Simulation summary

crystal	space group	system	method	remark	result
CoNiCu4	Cm	(010) slab, 6.1 Å slab	hybrid DFT (HSE06)	doubtful: it includes the strain energy of another functional's geometry	γ_surf 1.54 J m⁻²
tetragonal perovskite PbTiO3	-	lithium substituting for titanium, 1 in every 6 substituted	hybrid DFT (HSE06)	-	theoretical largest energy gap near the Fermi level 1.887 eV; theoretical energy of the lowest unoccupied state relative to the highest occupied state 0.000 eV
In3Ga3STe5	Cm	-	SOGGA	-	theoretical smallest valence-to-conduction band gap at the same k-point 0.625 eV
YNi2Zn	Pmma	(001) surface, 6.5 Å film	SG4	doubtful: it includes the strain energy of another functional's geometry	γ_surf 1.08 J m⁻²
FePdPt3	Cm	-	PBEsol+DMFT	-	max. long-lived d moment (PM state) 2.863 μ_B; max. d-shell μ_inst 3.010 μ_B
Zr3O2	R-3c	-	DFT-PBEsol	-	formation energy -2.26 eV per atom
HfZrGa2	C2	neutral gallium monovacancy (next to 2 Ga, 5 Hf and 2 Zr), 32-atom supercell, elemental reference states	MACE-MPA-0 (machine-learned potential)	-	energy of formation 2.64 eV
HfGe	Fm-3m	-	optB88-vdW	-	density of states within about 0.2 eV of the Fermi energy 0.220 states/eV per atom; average electron speed at the Fermi level 5.375 10⁵ m/s
Mg2CdY3Au2Ag	Amm2	-	hybrid DFT (HSE06)	-	atomic volume 23.0 Å³/atom
Ta3Mo	-	slab model of the (100) surface, approx. thickness: 9 Å, orientation: {110} (parent cubic basis)	DFT (r2SCAN)	-	work function φ 4.78 eV
BaIrIn2	R3m	(11-20) slab, 9.3 Å slab	PET-MAD-S 1.6 (machine-learned potential)	-	γ_surf 0.71 J m⁻²
Sr2Sc2Bi2S	I4/mmm	(100) surface, 7.3 Å film	DFT (LDA)	doubtful: it includes the strain energy of another functional's geometry	γ_surf 0.87 J m⁻²
MgMnPd6	I4mm	(100) slab, 3.9 Å slab	DFT-PBEsol	-	work function φ 4.78 eV
TaMo3	Fm-3m	(110) slab, 8.9 Å slab	hybrid DFT (HSE06)	-	theoretical band-gap energy 0.00 eV
Cr2PdTe6	P-31m	2D sheet, 1-layer-thick film	DFT (r2SCAN)	doubtful: it includes the strain energy of another functional's geometry	formation energy -0.31 eV per atom
Ag2SO3	P21/c	(001) surface, 9.4 Å film	DFT-PBEsol	-	γ_surf 0.29 J m⁻²